Relaxed structures from a DFT study of La on Zr's site in a stack of amorphous ZrO2 between TiN(001) electrodes with 5.2 more O per nm²

They can include metastable forms and reference structures, such as a clean host or a free molecule. Learned potentials proposed many of the starting structures, and made any amorphous part.

A periodic cell (LaN65O116Ti65Zr51), relaxed in r2SCAN:
298
Lattice="10.79 0 0 0 10.79 0 -0.3467 -0.4592 28.3002" pbc="T T T"
Ti 5.037 5.846 0.02
Ti 2.498 7.522 0.033
Ti 6.688 8.273 0.022
N 10.394 0.415 0.083
N 7.929 2.069 0.102
N 1.287 2.939 0.126
N 5.45 3.743 0.139
N 9.608 4.556 0.141
N 2.929 5.455 0.101
N 7.104 6.23 0.129
N 0.449 7.148 0.087
N 8.764 8.719 0.121
N 6.254 10.376 0.102
N 3.768 1.26 0.208
N 4.583 7.889 0.229
N 2.131 9.525 0.245
Ti 4.185 9.934 0.155
N 8.347 0.01 2.14
N 10.005 2.493 2.131
N 3.35 3.344 2.134
N 0.864 5.005 2.137
N 9.177 6.653 2.149
Ti 10.424 0.405 2.152
N 1.689 0.843 2.166
Ti 3.737 1.279 2.221
N 5.853 1.67 2.152
Ti 7.953 2.089 2.183
Ti 1.265 2.895 2.194
Ti 5.454 3.747 2.211
N 7.52 4.154 2.163
Ti 9.595 4.577 2.175
Ti 2.914 5.398 2.211
N 5.02 5.816 2.166
Ti 7.128 6.223 2.218
Ti 0.425 7.102 2.179
N 2.513 7.482 2.167
Ti 4.601 7.873 2.243
N 6.69 8.309 2.167
Ti 8.796 8.742 2.169
N 0.036 9.152 2.207
Ti 2.06 9.577 2.247
N 4.189 9.971 2.221
Ti 6.294 10.392 2.222
Ti 8.345 0.01 4.295
N 10.416 0.428 4.293
Ti 1.689 0.838 4.346
N 3.77 1.257 4.329
Ti 5.856 1.669 4.285
N 7.928 2.083 4.288
Ti 10.001 2.495 4.285
N 1.281 2.919 4.309
Ti 3.353 3.333 4.302
N 5.436 3.745 4.3
Ti 7.521 4.153 4.31
N 9.587 4.577 4.293
Ti 0.861 5.004 4.301
N 2.937 5.408 4.306
Ti 5.018 5.822 4.292
N 7.1 6.233 4.31
Ti 9.176 6.657 4.285
N 0.447 7.074 4.314
Ti 2.513 7.486 4.316
N 4.606 7.896 4.333
Ti 6.69 8.314 4.272
N 8.753 8.726 4.298
Ti 4.189 9.972 4.292
N 6.268 10.386 4.313
Ti 0.029 9.146 4.352
N 2.11 9.561 4.354
N 8.331 0.014 6.422
Ti 10.41 0.447 6.424
Ti 3.788 1.236 6.444
N 5.851 1.676 6.434
Ti 7.931 2.073 6.383
N 9.999 2.502 6.418
Ti 1.274 2.925 6.409
Ti 5.421 3.737 6.381
N 7.511 4.147 6.436
Ti 9.596 4.577 6.418
Ti 2.934 5.42 6.405
N 5.022 5.811 6.429
Ti 7.12 6.237 6.409
N 9.159 6.653 6.429
Ti 0.399 7.054 6.438
Ti 4.648 7.914 6.447
N 6.68 8.307 6.441
Ti 8.706 8.715 6.427
Ti 2.165 9.557 6.449
N 4.195 9.968 6.438
Ti 6.231 10.38 6.427
N 1.702 0.843 6.471
N 3.352 3.332 6.453
N 0.866 4.997 6.454
N 2.525 7.484 6.459
N 0.035 9.144 6.464
N 10.377 0.46 8.43
N 9.589 4.556 8.436
N 7.103 6.156 8.45
N 4.631 7.851 8.417
N 8.72 8.759 8.426
N 3.804 1.277 8.483
N 7.937 2.076 8.461
N 5.418 3.748 8.454
N 2.957 5.402 8.464
N 0.398 7.065 8.524
N 6.253 10.434 8.451
N 1.263 2.937 8.551
Ti 7.549 4.099 8.62
Ti -0.045 9.136 8.63
N 2.152 9.552 8.618
Ti 8.305 0.064 8.722
Ti 1.707 0.842 8.686
Ti 3.372 3.35 8.712
Ti 0.838 5.031 8.737
Ti 5.029 5.765 8.726
Ti 2.592 7.467 8.692
Ti 5.805 1.744 8.784
Ti 9.994 2.501 8.852
Ti 9.05 6.671 9.032
Ti 6.703 8.265 9.011
Ti 4.431 9.945 9.135
O 7.743 7.543 10.393
O 5.637 8.926 10.414
O 10.568 9.325 10.412
O 8.092 0.114 10.512
O 1.508 0.961 10.459
O 7.647 3.905 10.476
O 5.213 5.814 10.539
O 2.814 7.436 10.481
O 5.876 1.973 10.591
O 3.28 3.268 10.572
O 0.952 4.901 10.562
O 10.039 2.547 10.661
O 9.346 5.902 10.675
O 4.053 -0.164 10.836
Zr 1.323 2.919 11.314
La 1.987 9.53 11.338
Zr 7.308 5.66 11.546
Zr 7.768 2.083 11.755
Zr 9.156 9.546 11.958
Zr 3.968 6.618 12.099
Zr 4.57 2.711 12.259
Zr 10.624 5.799 12.268
Zr 5.48 9.908 12.283
O 10.24 7.799 12.427
O 7.308 8.974 12.485
O 9.062 0.638 12.639
O 6.244 3.949 12.578
O 2.52 1.949 12.714
O 3.915 8.59 12.717
O 1.847 6.732 12.848
O 6.161 1.039 12.866
O 3.705 4.652 12.921
O 6.026 6.619 12.865
O 0.875 4.122 12.995
O 8.703 5.354 13.079
O 0.632 10.158 13.108
O 8.374 2.711 13.615
O 3.958 0.015 13.897
Zr 1.971 0.668 14.246
Zr 0.321 8.359 14.239
O 9.128 9.209 14.225
O 4.691 2.758 14.295
Zr 2.1 5.307 14.35
O 3.963 6.588 14.29
Zr 5.356 4.939 14.446
Zr 7.363 8.022 14.445
O 5.836 9.276 14.439
O 0.118 6.21 14.494
Zr 9.119 0.976 14.628
O 0.252 1.647 14.703
Zr 3.876 8.706 14.928
Zr 8.378 4.287 14.988
Zr 5.383 1.007 15.129
O 7.069 6.052 15.062
O 1.996 9.422 15.068
O 7.332 0.806 15.741
O 6.626 3.77 15.823
O 2.388 1.51 16.038
O 2.147 6.71 15.98
O 9.224 2.655 16.09
O 1.043 4.259 16.053
O -0.152 8.17 16.151
O 4.282 4.897 16.262
O 9.745 0.064 16.474
O 9.179 5.457 16.502
O 4.498 10.276 16.455
O 4.63 7.722 16.571
O 7.346 8.218 16.57
Zr 0.524 2.411 16.685
Zr 0.269 6.193 16.737
O 4.824 1.971 16.832
Zr 3.427 6.354 17.548
Zr 8.375 1.066 17.654
Zr 5.469 3.682 17.651
Zr 0.018 9.486 17.691
Zr 8.042 6.61 17.779
Zr 5.669 9.05 17.795
O 1.063 0.48 17.869
Zr 3.258 1.004 17.933
O 9.954 7.441 18.29
O 1.449 5.965 18.44
O 6.912 -0.127 18.472
O 9.925 2.278 18.496
O 1.879 2.694 18.535
O 7.199 2.656 18.479
O 1.774 8.792 18.534
O 6.582 5.422 18.576
O 4.03 4.814 18.745
O 4.428 10.305 19.018
O 4.423 7.637 19.051
O 7.134 7.976 19.139
O 9.583 10.384 19.072
O 4.436 2.262 19.207
O 9.236 5.273 19.205
Zr 0.399 1.271 19.765
O 2.356 0.446 19.981
Zr 2.933 3.702 20.046
Zr 8.192 3.732 19.977
Zr 0.056 6.532 19.995
Zr 3.032 9.076 20.042
Zr 5.925 0.925 20.173
Zr 5.888 6.683 20.436
Zr 8.183 9.376 20.528
O 7.972 0.704 20.796
O 9.988 8.222 20.78
O 6.449 2.762 20.986
O 1.637 7.674 21.03
O 6.182 9.753 20.98
O 1.309 2.601 21.147
O 1.738 5.121 21.113
O 9.534 2.863 21.236
O 7.237 5.115 21.242
O 4.547 5.32 21.363
O 0.191 0.251 21.613
O 7.255 7.593 21.64
O 4.353 7.831 21.604
O 3.705 2.954 21.718
O 10.02 5.583 21.655
O 4.685 0.672 21.846
Zr 2.662 1.119 22.019
O 2.749 9.796 22.007
Zr 2.879 6.373 22.349
Zr 0.48 8.956 22.343
Zr 5.585 3.792 22.448
Zr 0.296 4.051 22.434
Zr 9.033 1.145 22.519
O 8.892 9.748 22.472
Zr 5.008 9.567 22.666
Zr 8.261 6.223 22.763
O 7.723 2.413 23.503
O 9.99 7.647 23.561
O 1.912 7.769 23.588
O 10.392 2.514 23.697
O 6.706 5.116 23.748
O 1.461 5.161 23.809
O 2.122 1.836 23.857
O 9.535 4.956 24.047
O 3.974 5.698 23.99
O 6.613 9.944 23.974
O 1.049 10.114 24.024
O 4.889 2.877 24.081
O 7.526 7.408 24.313
O 3.946 -0.204 24.373
O 9.427 0.296 24.436
O 4.649 8.232 24.393
Zr 8.598 9.187 24.498
Zr 8.623 3.344 24.948
Zr 5.703 6.535 24.927
Zr 0.459 1.071 24.978
Zr 2.447 9.044 25.062
Zr 3.799 1.758 25.172
Zr -0.236 6.431 25.274
Zr 2.723 5.165 25.585
Zr 5.645 9.809 25.783
O 9.96 8.27 26.024
O 1.985 7.095 26.211
O 2.011 1.138 26.331
O 9.811 2.185 26.299
O 7.215 3.641 26.35
O 0.691 4.768 26.319
O 7.75 10.079 26.329
O 5.33 1.009 26.41
O 3.161 3.351 26.363
O 4.62 5.609 26.439
O 8.964 5.895 26.395
O 6.171 7.883 26.488
O 0.837 9.939 26.519
O 3.757 9.407 26.612
Ti -0.244 8.802 27.763
Ti 1.433 0.324 27.964
Ti 7.152 3.686 28.114
Ti 7.973 10.314 28.127
Ti 9.677 2.063 28.161
Ti 0.523 4.536 28.16
Ti 8.824 6.2 28.161
Ti 5.493 1.239 28.284
Ti 2.975 2.886 28.26

A periodic cell (LaN65O116Ti65Zr51), relaxed in r2SCAN:
298
Lattice="10.79 0 0 0 10.79 0 -0.3467 -0.4592 28.3002" pbc="T T T"
Ti 5.023 5.864 0.025
Ti 6.674 8.294 0.025
N 10.381 0.431 0.088
N 7.916 2.09 0.105
N 1.272 2.961 0.128
N 5.437 3.761 0.14
N 9.594 4.572 0.145
N 2.918 5.469 0.094
N 7.093 6.246 0.14
N 0.434 7.166 0.088
Ti 2.491 7.541 0.051
N 8.752 8.735 0.13
N 6.243 10.39 0.102
N 3.757 1.275 0.208
N 4.572 7.905 0.229
N 2.115 9.546 0.243
Ti 4.17 9.95 0.156
N 8.333 0.027 2.136
Ti 10.405 0.42 2.146
N 5.841 1.687 2.144
N 9.991 2.512 2.132
N 3.335 3.359 2.127
N 0.849 5.027 2.141
N 1.673 0.861 2.163
Ti 3.726 1.294 2.217
Ti 7.938 2.112 2.18
Ti 1.251 2.91 2.187
Ti 5.445 3.761 2.204
N 7.507 4.173 2.164
Ti 9.578 4.607 2.181
Ti 2.905 5.422 2.208
N 5.006 5.832 2.164
Ti 7.102 6.231 2.223
N 9.166 6.67 2.162
Ti 0.421 7.122 2.152
N 2.496 7.499 2.165
Ti 4.581 7.894 2.241
N 6.675 8.326 2.174
Ti 8.79 8.752 2.182
N 0.02 9.166 2.207
N 4.173 9.989 2.22
Ti 6.282 10.416 2.221
Ti 2.041 9.585 2.252
Ti 8.328 0.022 4.286
N 10.397 0.444 4.288
Ti 1.67 0.868 4.337
N 3.752 1.279 4.307
Ti 5.834 1.685 4.271
N 7.912 2.099 4.279
Ti 9.996 2.513 4.284
N 1.262 2.942 4.293
Ti 3.322 3.36 4.294
N 5.419 3.763 4.288
Ti 7.513 4.173 4.322
N 9.572 4.593 4.292
Ti 0.841 5.02 4.307
N 2.924 5.42 4.302
Ti 5.005 5.842 4.286
N 7.09 6.248 4.311
Ti 9.17 6.681 4.309
Ti 2.498 7.479 4.303
N 4.594 7.911 4.323
Ti 6.682 8.328 4.29
N 8.738 8.742 4.306
Ti 4.184 9.989 4.294
N 6.256 10.404 4.297
N 0.435 7.091 4.356
Ti 0.003 9.161 4.354
N 2.091 9.577 4.356
N 8.306 0.026 6.419
Ti 10.367 0.459 6.412
Ti 3.779 1.285 6.379
N 5.836 1.691 6.415
Ti 7.903 2.083 6.362
N 9.974 2.515 6.419
Ti 1.25 2.925 6.374
N 3.333 3.35 6.446
Ti 5.417 3.741 6.36
N 7.491 4.159 6.444
Ti 9.565 4.586 6.384
N 0.849 5.002 6.448
Ti 2.928 5.424 6.384
N 5.013 5.822 6.427
Ti 7.084 6.236 6.382
N 9.132 6.659 6.437
N 2.566 7.499 6.41
Ti 4.613 7.923 6.404
N 6.666 8.324 6.427
Ti 8.71 8.728 6.4
N -0.013 9.202 6.449
Ti 2.122 9.59 6.39
N 4.184 10.002 6.441
Ti 6.248 10.419 6.367
N 1.68 0.865 6.454
Ti 0.443 7.112 6.587
N 5.403 3.742 8.447
N 0.933 7.809 8.445
N 4.631 7.915 8.421
N 10.336 0.473 8.452
N 3.793 1.316 8.464
N 7.886 2.06 8.482
N 1.244 2.903 8.548
N 9.529 4.519 8.462
N 2.951 5.395 8.477
N 7.04 6.195 8.546
N 8.656 8.739 8.541
N 6.243 10.444 8.451
Ti 1.705 0.962 8.646
Ti 7.522 4.071 8.597
N 0.141 6.746 8.61
O 2.323 9.768 8.566
Ti 3.359 3.373 8.699
Ti 0.753 4.86 8.727
Ti 5.102 5.724 8.714
Ti 2.8 7.327 8.722
Ti 10.502 9.31 8.695
Ti 4.309 10.137 8.748
Ti 8.157 0.094 8.795
Ti 5.79 1.768 8.827
Ti 9.938 2.477 8.844
Ti 6.611 8.325 8.803
Ti 8.997 6.532 8.866
O 1.581 0.954 10.444
O 7.639 3.851 10.471
O 5.119 5.665 10.54
O 2.807 7.402 10.529
O 6.316 8.367 10.517
O -0.094 9.352 10.497
O 8.032 0.094 10.622
O 5.79 1.98 10.632
O 3.207 3.299 10.582
O 0.755 4.868 10.594
O 4.407 10.245 10.57
O 10.03 2.51 10.652
O 8.957 6.367 10.678
Zr 1.28 2.893 11.334
La 2.201 9.587 11.273
Zr 7.148 5.548 11.52
Zr 7.78 2.05 11.796
Zr 3.91 6.551 12.11
Zr 9.407 9.639 12.065
Zr 5.819 9.674 12.146
Zr 4.527 2.706 12.262
Zr 10.531 5.786 12.262
O 7.638 8.758 12.518
O 9.291 0.758 12.62
O 6.25 3.899 12.577
O 10.212 7.752 12.588
O 4.107 8.555 12.636
O 2.548 1.882 12.705
O 6.309 0.837 12.819
O 5.887 6.45 12.794
O 8.748 5.093 12.912
O 0.879 4.103 12.995
O 3.677 4.587 12.982
O 1.821 6.755 12.96
O 0.801 10.021 13.073
O 8.252 2.621 13.708
O 4.023 -0.028 13.898
Zr 2.055 0.588 14.265
O 4.798 2.687 14.267
O 3.963 6.58 14.298
Zr 0.552 8.219 14.258
O 6.026 9.225 14.338
O 9.304 9.446 14.304
Zr 5.409 4.978 14.423
Zr 2.079 5.204 14.388
O 0.035 6.072 14.51
Zr 9.173 0.954 14.649
Zr 7.666 8.132 14.591
O 0.326 1.572 14.698
O 7.26 6.126 14.822
Zr 8.465 4.295 14.946
Zr 4.056 8.69 14.86
Zr 5.477 0.939 15.078
O 2.148 9.348 15.082
O 7.399 0.753 15.795
O 6.681 3.917 15.832
O 2.095 6.667 15.952
O 2.448 1.458 16.051
O 9.295 2.67 16.065
O 1.067 4.199 16.076
O -0.134 8.128 16.123
O 4.273 4.871 16.216
O 4.68 10.199 16.39
O 9.836 0.12 16.532
O 9.147 5.442 16.555
O 4.689 7.671 16.556
O 7.433 8.213 16.646
Zr 0.54 2.323 16.693
O 4.908 1.93 16.809
Zr 0.258 6.13 16.764
Zr 3.432 6.341 17.511
Zr 5.496 3.67 17.617
Zr 8.398 1.033 17.692
Zr 0.049 9.456 17.689
Zr 5.698 9.021 17.811
O 1.121 0.446 17.895
Zr 3.296 1.036 17.946
Zr 8.098 6.56 17.907
O 10.006 7.429 18.307
O 1.47 5.937 18.439
O 6.956 -0.176 18.518
O 9.968 2.248 18.501
O 7.226 2.632 18.478
O 1.926 2.671 18.536
O 1.793 8.765 18.541
O 6.619 5.358 18.636
O 4.045 4.808 18.701
O 4.433 7.627 19.045
O 4.44 10.304 18.98
O 9.616 10.346 19.082
O 4.475 2.278 19.196
O 9.262 5.275 19.246
O 7.146 7.939 19.188
Zr 0.436 1.247 19.777
O 2.396 0.441 20.003
Zr 2.961 3.716 20.049
Zr 8.171 3.726 19.997
Zr 0.103 6.527 20.028
Zr 3.056 9.072 20.043
Zr 5.942 0.921 20.179
Zr 5.883 6.682 20.473
Zr 8.187 9.373 20.544
O 7.983 0.705 20.796
O 9.981 8.197 20.803
O 6.463 2.766 20.989
O 1.65 7.686 21.037
O 6.176 9.746 20.974
O 1.327 2.6 21.145
O 1.744 5.128 21.099
O 9.532 2.873 21.245
O 7.249 5.121 21.27
O 4.54 5.297 21.349
O 0.204 0.24 21.615
O 4.361 7.815 21.61
O 3.723 2.95 21.712
O 10.046 5.59 21.68
O 7.237 7.599 21.685
O 4.719 0.684 21.856
Zr 2.693 1.119 22.033
O 2.798 9.795 22.014
Zr 0.307 4.04 22.441
Zr 2.88 6.366 22.363
Zr 0.475 8.953 22.358
Zr 9.037 1.153 22.529
Zr 5.6 3.79 22.466
O 8.895 9.755 22.478
Zr 5.012 9.565 22.674
Zr 8.278 6.233 22.784
O 7.718 2.42 23.501
O 9.993 7.659 23.58
O 1.916 7.771 23.582
O 10.39 2.515 23.699
O 1.491 5.146 23.794
O 6.716 5.118 23.763
O 2.12 1.844 23.859
O 3.99 5.703 23.987
O 6.614 9.949 23.98
O 1.059 10.12 24.022
O 4.889 2.878 24.082
O 9.543 4.964 24.067
O 7.537 7.41 24.337
O 3.948 -0.189 24.371
O 9.431 0.302 24.439
O 4.647 8.24 24.397
Zr 8.593 9.199 24.515
Zr 5.707 6.544 24.936
Zr 0.463 1.076 24.987
Zr 8.615 3.357 24.954
Zr 2.446 9.043 25.067
Zr 3.793 1.767 25.183
Zr -0.252 6.448 25.314
Zr 2.718 5.183 25.587
Zr 5.641 9.826 25.789
O 9.947 8.294 26.039
O 1.966 7.113 26.199
O 2.008 1.166 26.341
O 9.802 2.198 26.298
O 7.205 3.657 26.348
O 0.685 4.784 26.32
O 7.743 10.096 26.333
O 5.325 1.023 26.411
O 3.161 3.373 26.356
O 4.614 5.63 26.44
O 8.945 5.913 26.409
O 6.166 7.899 26.492
O 0.827 9.968 26.516
O 3.751 9.424 26.61
Ti -0.253 8.827 27.776
Ti 1.422 0.34 27.974
Ti 7.142 3.702 28.114
Ti 7.96 10.325 28.139
Ti 9.661 2.083 28.161
Ti 0.511 4.549 28.168
Ti 8.804 6.22 28.18
Ti 5.48 1.254 28.29
Ti 2.958 2.906 28.255
